crystal	space group	system	theory	remark	result
amorphous HfO2 surface with an OH density of 6.7 nm⁻²	-	reaction OH* + CF3C2H4SH → C3H4F3S* + H2O, 1.19 nm² surface unit cell, gas-phase pressure of 10 Pa	transition-state theory on optB88-vdW//r²SCAN+rVV10	r2SCAN+rVV10 missed its lab check on sticking probabilities; one patch of a glass that a learned potential made; with estimated vibrations	log10 of the rate constant from the adsorbed state in s⁻¹ at 250 °C 12.3
ZrO2 (polar orthorhombic Pca2₁) doped with Sc on 6.25% of the cation sublattice and charge-balanced by vacancies on 1.56% of O sites	-	(111)-oriented film, ε = -2% (biaxial), one Zr30Sc2O63 special quasirandom structure, monodomain, x1 along the long cell axis, x3 along P referenced to fluorite	DFT (PBEsol)	not checked against measurements	C44 78 GPa; C55 85 GPa; C66 117 GPa
zinc-blende InP	F-43m	interstitial P, charge +2, spin 1/2, about C3v symmetry, nucleus: P with 4 In at 2.50 to 2.57 Å, 4.93 Å from the atom with the most spin, mean of 3 alike	DD-PBE0 on HSE06 geometries	this charge is never the stable one	atomic spin population (Voronoi partitioning) 0.011 electrons
electron-impact ion-pair formation from gas-phase MoFCl giving MoF⁺ and Cl⁻	-	-	B2GP-PLYP-D3(BJ)//ωB97X-D3(BJ)	not checked against measurements	minimum energy thermochemically required for the reaction at 0 K 8.50 eV
gas-phase reaction Zr(OtBu)4 → Zr(OH)(OtBu)3 + Me2C=CH2	-	-	r²SCAN-D4//PBE0-D3(BJ)	not checked against measurements	ΔH_298K for the reaction 76.2 kJ/mol
clean silicon (100) surface with p(2×2) dimer buckling	-	band of the Si-Cl stretch of Cl bonded to Si (mixed with the motion of the slab's own bonds; one mode per cell) at the reacting site after the step SiMe3Cl → SiMe3* + Cl*, computational cell 1.2 nm² in area	DFT (PBEsol)	not checked against measurements; the product may have lower forms	surface-normal component of the infrared intensity per cell 12 km/mol
a-InGaZnO4 cooled at a rate of 270 × 10¹² K/s	-	O atom (bonded to 1 In, 1 Ga and 1 Zn; 3.14 Å from the defect) at an O vacancy (charge 0; the missing O was bonded to 1 In, 1 Ga and 1 Zn; nearest metals Ga at 1.6 Å, In at 2.4 Å, Zn at 2.5 Å, Zn at 2.8 Å and In at 3.0 Å)	DFT (r2SCAN)	not checked against measurements; a learned potential made the glass; it may ionize in a larger cell; with the core hole its sign may differ	ΔEB(O 1s, initial state) with respect to the pristine-film O average -0.58 eV; initial-state oxygen 1s core-electron binding energy minus that of the same atom without the defect -0.12 eV
ALD of Mo (thermal mode, substrate Mo(321), reactant 1 Mo((CH3)3CN)2(N(CH3)2)2, reactant 2 H2O)	-	doses: 10 Pa for 2 s then 100 Pa for 10 s, with 5 s purges	a mean-field microkinetic model on rev-vdW-DF2 (worse than guessing on published processes)	this model missed its lab check; every site acts as a step edge in the model; the model has no sink for the precursor's carbon, so any that stays limits growth; saturation is unsure, as dense layers rebuild the surface; no growth of Mo, with solid MoO2 favoured; that may be false, as this functional puts deposition too far uphill	net Mo loading per cycle at T = 300 °C 0.096 atoms/nm²
corundum (Al2O3)	-	C_Al-H_i, charge -1, spin 1/2, about C1 symmetry, nucleus: Al with 6 O at 1.83 to 2.02 Å, 2.94 Å from the atom with the most spin	PBEsol on HSE06 geometries	this charge is never the stable one	e²qQ/h of ²⁷Al 7.96 MHz; atomic spin population (Voronoi partitioning) 0.002 electrons
amorphous 3:1:2 indium-gallium-zinc oxide	-	In atom (bonded to 5 O; 3.86 Å from the defect) at an O vacancy holding two H (charge +2; as one H on metal and a hydroxyl; the missing O was bonded to 2 In and 1 Ga; nearest metals In at 2.1 Å, In at 2.4 Å, Ga at 2.4 Å, Ga at 3.2 Å and Zn at 3.5 Å)	HSE06 on r²SCAN geometries	such values missed their lab check, which had only other elements; a learned potential made the glass	QCC C_Q for In-115 159 MHz
Rh on Ru's site in amorphous Ru50Ti50	-	mean over sites	DFT (r2SCAN)	not checked against measurements; a learned potential made the glass	substitutional defect formation energy (bulk Rh and bulk Ru reservoirs) -0.49 eV
O vacancy with added Cl near the amorphous Al2O3/amorphous InGa3Zn2O8 interface	-	0.3 Å into the a-InGa3Zn2O8 from interface 1	HISS	one site in one model; includes a wider rearrangement of the stack; a lower structure may be missing; not checked against measurements	reaction energy of passivation with Cl2 as the atomic reservoir, EF at midgap of amorphous InGa3Zn2O8 (negative if exothermic) 0.41 eV; ΔE of the reaction defect + HCl → passivated defect + 1/2 H2 at EF = midgap of amorphous InGa3Zn2O8 (ΔE < 0 exothermic) 1.43 eV
gaseous OsCp	-	name: (cyclopentadienyl)osmium	binary-encounter-Bethe (BEB) theory on Hartree-Fock orbitals with an ωB97M-V threshold	not checked against measurements; Hartree-Fock's electronic state may differ from DFT's; a structure keeps a stray imaginary mode	Maxwellian-averaged ionization rate coefficient at an electron temperature of 2 eV 2.2e-15 m³/s; Maxwellian-averaged ionization rate coefficient at an electron temperature of 3 eV 9.5e-15 m³/s; Maxwellian-averaged ionization rate coefficient at an electron temperature of 5 eV 3.9e-14 m³/s; Maxwellian-averaged ionization rate coefficient at an electron temperature of 10 eV 1.5e-13 m³/s
SiF4 adsorbed on β-Si3N4(0001) with 6.0 F and 6.0 NH per nm²	-	coverage 0.67 per nm², intact	ωB97M-V//r²SCAN+rVV10	not checked against measurements	adsorption energy E_ads (negative = exothermic) -0.34 eV
rutile GeO2	-	diffusion of the F_O-Va_O complex, path: the lowest for long-range travel, charge +1	DFT (r2SCAN)	a rival form or path lies close; a loosely converged saddle; not checked against measurements	migration volume ΔVm = ∂Em/∂P 14.9 Å³; strain derivative of the migration barrier for biaxial strain in the (001) plane (tensile positive) -387 meV/%; dE_m/dε (uniaxial stress ∥ [100], tensile ε > 0) -102 meV/%
V_O filled by two H in amorphous In-Ga-Zn-O, In:Ga:Zn = 1:4:1	-	-	HISS	a learned potential made the glass; not checked against measurements	std. dev. of ΔEr per H over sites, vacancy filled from H2 gas, charge 0 when empty and 0 when filled, Fermi level at the conduction band minimum 0.27 eV; std. dev. of ΔEr per H over sites, vacancy filled from H2 gas, charge +2 when empty and 0 when filled, Fermi level at the conduction band minimum 0.24 eV
amorphous 5:1:3 indium-gallium-zinc oxide	-	O atom (bonded to 1 Ga and 2 Zn; 3.22 Å from the defect) at an O vacancy (charge +2; the missing O was bonded to 1 Ga and 2 Zn; nearest metals Zn at 2.4 Å, Zn at 2.5 Å, Ga at 2.7 Å, In at 2.9 Å and Ga at 3.4 Å)	DFT (r2SCAN)	not checked against measurements; a learned potential made the glass; without the cell's charged background, about 0.2 eV higher per unit of positive charge; with the core hole its sign may differ	ΔEB(O 1s, initial state) with respect to the pristine-film O average 0.35 eV; initial-state oxygen 1s core-electron binding energy minus that of the same atom without the defect 0.36 eV
Ruddlesden-Popper Ca2HfO4	-	stress-free, space group Pbca, the ideal Ruddlesden-Popper cell's axes a ≤ b	DFT-LDA	the same calculation in r2SCAN+rVV10 missed its lab check	ω_soft (E ∥ a) 95 cm^-1; soft-mode frequency along the b axis 95 cm^-1; soft-mode wavenumber along c 186 cm^-1; relative weight of the soft mode in the phonon part of the permittivity (E ∥ a) 0.12; relative weight of the soft mode in the phonon part of the permittivity (E ∥ b) 0.12; proportion of the ionic dielectric response along c arising from the soft phonon 0.23
isolated Ti atom on a suspended pristine 1T-PtSe2 monolayer	-	-	rev-vdW-DF2 on r²SCAN+rVV10 geometries	the same calculation in r2SCAN+rVV10 missed its lab check; may not be converged	transition-state energy for penetration relative to the free atom -4.43 eV
a 4-layer stack of BN in Ab Bc Ca Ab stacking	-	sites lettered from the bottom, anions in capitals	optB86b-vdW	not checked against measurements	interlayer spacing between layers 1 and 2 from the bottom (nearest atomic planes) 3.259 angstrom; interlayer spacing between layers 2 and 3 from the bottom (nearest atomic planes) 3.250 angstrom; interlayer spacing between layers 3 and 4 from the bottom (nearest atomic planes) 3.259 angstrom
cubic lithium palladium boride (Li2Pd3B)	P4_332	relaxed using the r2SCAN functional	PBEsol + Boltzmann transport with a constant mean free path	not checked against measurements	orbital MR (B ⊥ I, Bλ = 100 T nm, three-axis average) 3.5 %; orbital MR (B ⊥ I, Bλ = 1000 T nm, three-axis average) 110 %; orbital Δρ∥/ρ0 averaged over three axes at Bℓ = 100 T·nm 1.7 %; orbital Δρ∥/ρ0 averaged over three axes at Bℓ = 1000 T·nm 24 %
amorphous In-Ga oxide (In:Ga = 1:5)	-	O atom (neighbours Ga at 1.90 Å (which has 5 O), In at 2.12 Å (5 O), In at 2.13 Å (6 O); 2.76 Å from the defect) at an O vacancy holding one H (charge +1; as H on metal; the missing O was bonded to 1 In and 2 Ga; nearest metals Ga at 1.8 Å, In at 2.2 Å, Ga at 2.3 Å, Ga at 3.4 Å and Ga at 3.7 Å)	HSE06 ΔSCF on r²SCAN geometries	not checked against measurements; a learned potential made the glass; without the cell's charged background, about 0.2 eV higher per unit of positive charge	XPS chemical shift ΔEb of the O 1s level relative to its mean in the defect-free film -0.50 eV
MgCuSn	F-43m	-	DFT (r2SCAN)	not checked against measurements	resistivity–mean free path product, constant-λ approximation 10.7 ×10⁻¹⁶ Ω m²
gas-phase reaction SiMe3(OMe) + NH3 → SiMe3(NH2) + MeOH	-	-	PBE0-D3(BJ)	not checked against measurements	ΔH_298K for the reaction 47.1 kJ/mol; reaction entropy ΔSr (298 K, 1 bar) 17 J/(mol K)
α-cristobalite SiO2(101) with 4.9 single Si-OH groups per nm²	-	reaction Ta-O-H* + Hf(NMe2)4 → Ta-O-Hf(NMe2)3* + HNMe2 (next cycle's ligand exchange; following O-H* + TaCl5 → O-TaCl4* + HCl and then O-TaCl4* + H2O → O-TaCl3(OH)* + HCl and then O-TaCl3(OH)* + H2O → O-TaCl2(OH)2* + HCl and then O-TaCl2(OH)2* + H2O → O-TaCl(OH)3* + HCl and then O-TaCl(OH)3* + H2O → O-Ta(OH)4* + HCl; the grafted Ta is bonded to one O and one OH of the surface), slab model with a 1.63 nm² lateral cell	ωB97M-V//r²SCAN+rVV10	not checked against measurements	reaction energy with both reactants and products at infinite separation -1.69 eV; energy of the adsorbed products relative to the separated reactants, before desorption -2.55 eV; energy cost of desorbing the gaseous product from the surface 0.85 eV
t-phase ZrO2 (P42/nmc) with 3.12% Sr (cation-site basis) and 1.56% compensating O vacancies (O-site basis)	-	film constrained in plane to the (111) net of the polar phase, biaxially strained by -2%, own lowest-energy orientation, alloy modeled by one Zr31SrO63 SQS	r²SCAN+rVV10	this method missed its lab check	energy referenced to the polar Pca21 film -6.3 meV per formula unit
zeta-Fe2N-type V2C	-	DFT-r2SCAN optimised structure, a0 < c0 < b0	LAK	-	product of bulk resistivity and electron mean free path for current along a, with constant mean free path 18.1 ×10⁻¹⁶ Ω m²; (ρ₀λ)_b, constant mean free path 28.8 ×10⁻¹⁶ Ω m²; resistivity–mean free path product for transport along c, constant-λ approximation 17.4 ×10⁻¹⁶ Ω m²; ρ·λ (constant-MFP model, with ρ taken as 3/Tr σ) 20.4 ×10⁻¹⁶ Ω m²
aqueous equilibrium [SnF3]⁻ + F⁻ ⇌ [SnF4]²⁻	-	-	ωB97M-V/C-PCM//B3LYP-D4 with no outer waters	the same calculation in ωB97M-V/SMD missed its lab check	common logarithm of the equilibrium binding constant at 25 °C 1.5
rutile SnO2	P4_2/mnm	W_Sn center, direction-averaged, q = +2, n_def = 1e20 cm⁻³, carrier-phonon scattering not included	PBEsol (partly with r²SCAN force constants) + T-matrix and Boltzmann transport	the same calculation in r2SCAN missed its lab check on dopants that give free carriers; the defect's scattering is probably a little low; the change in the bonds probably reaches beyond the atoms calculated	lattice thermal conductivity at 300 K with a boundary scattering length of 20 nm 8.75 W/(m·K); lattice thermal conductivity at 300 K with a boundary scattering length of 100 nm 14.6 W/(m·K); lattice thermal conductivity at 300 K with a boundary scattering length of 1000 nm 21.4 W/(m·K)
gaseous PtF	-	name: platinum monofluoride	ωB97X-D3(BJ)	-	stockholder (Hirshfeld) charge on Pt 0.33 e; stockholder (Hirshfeld) charge on F -0.33 e; Hirshfeld spin population on the Pt atom 0.96; Hirshfeld spin population on the F atom 0.04
amorphous MoO3 with 4.1 OH per nm² (a model of molybdenum's native oxide)	-	reaction pyridine → C5H5N(H)* (in which the surface's O-H bond parts, with what it took from the surface in brackets), 1.46 nm² cell, gas at 10 Pa	transition-state theory on optB88-vdW//r²SCAN+rVV10	r2SCAN+rVV10 missed its lab check on sticking probabilities; no saddle was found; one patch of a glass that a learned potential made	log10 of the gross forward rate per site in s⁻¹ at 250 °C, not corrected for the reverse reaction 4.4
gas-phase reaction Hf(CH3O)3Cp + Si(OH)(NH2)3 → Hf(OSi(NH2)3)(CH3O)2Cp + CH3OH	-	second reactant: a molecular model of a silanol on nitride; surface modeled: silicon nitride	r²SCAN-D4//ωB97X-D3(BJ)	not checked against measurements	298 K reaction enthalpy -19.1 kJ/mol